First-principles data

Ag_Si in 4H-silicon carbide (4H phase, Si h-site, charge q = 0, 3 unpaired spins, defect density 1e20 cm⁻³) was studied in HSE06 (partly with r2SCAN force constants) + T-matrix and Boltzmann transport (remark: the same calculation in r2SCAN missed its lab check; leaves out scattering by the defect's spin or reorientation; from a small supercell, whose images affect the defect strongly), where its mean phonon-defect scattering rate from the force-constant change alone (2 THz) equals 0.22 ns⁻¹, its mean phonon-defect scattering rate from the force-constant change alone (3 THz) equals 1.3 ns⁻¹, its mean phonon-defect scattering rate from the force-constant change alone (4 THz) equals 5.0 ns⁻¹, its mean phonon-defect scattering rate from the force-constant change alone (6 THz) equals 100 ns⁻¹, its mean phonon-defect scattering rate from the force-constant change alone (8 THz) equals 120 ns⁻¹ and its mean phonon-defect scattering rate from the force-constant change alone (12 THz) equals 89 ns⁻¹.
Zn_i in cubic diamond (carbon) (charge state -1, 1 unpaired electron, free-carrier scattering neglected, defect concentration 1 × 10²⁰ cm⁻³) was studied in r2SCAN + T-matrix and Boltzmann transport (remark: this method missed its lab check on dopants that give free carriers; leaves out scattering by the defect's spin or reorientation), where its mean phonon-defect scattering rate from the force-constant change alone (4 THz) equals 0.39 ns⁻¹, its mean phonon-defect scattering rate from the force-constant change alone (6 THz) equals 3.0 ns⁻¹, its mean phonon-defect scattering rate from the force-constant change alone (8 THz) equals 110 ns⁻¹, its mean phonon-defect scattering rate from the force-constant change alone (12 THz) equals 70 ns⁻¹, its mean phonon-defect scattering rate from the force-constant change alone (16 THz) equals 170 ns⁻¹ and its mean phonon-defect scattering rate from the force-constant change alone (24 THz) equals 150 ns⁻¹.
Within r2SCAN + T-matrix and Boltzmann transport, interstitial Li in alpha-Ga2O3 (space group R-3c) (charge +1, no free-carrier scattering, 1e20 defects/cm³) (remark: this method missed its lab check on dopants that give free carriers; the defect's scattering is probably a little low) is found to have a mean phonon-defect scattering rate from the force-constant change alone (1.5 THz) of 0.50 ns⁻¹, a mean phonon-defect scattering rate from the force-constant change alone (2 THz) of 1.6 ns⁻¹, a mean phonon-defect scattering rate from the force-constant change alone (3 THz) of 13 ns⁻¹, a mean phonon-defect scattering rate from the force-constant change alone (4 THz) of 59 ns⁻¹, a mean phonon-defect scattering rate from the force-constant change alone (6 THz) of 46 ns⁻¹ and a mean phonon-defect scattering rate from the force-constant change alone (8 THz) of 81 ns⁻¹.
Ga_Zn in B4 zinc oxide (q = +1, n_def = 1 × 10²⁰ cm⁻³, no scattering by free carriers) was studied in HSE06 (partly with r2SCAN force constants) + T-matrix and Boltzmann transport (remark: the same calculation in r2SCAN missed its lab check on dopants that give free carriers; the defect's scattering is probably a little low; the longest shear waves are probably too slow), where its mean phonon-defect scattering rate from the force-constant change alone (0.5 THz) equals 0.0060 ns⁻¹ and its mean phonon-defect scattering rate from the force-constant change alone (1 THz) equals 0.086 ns⁻¹.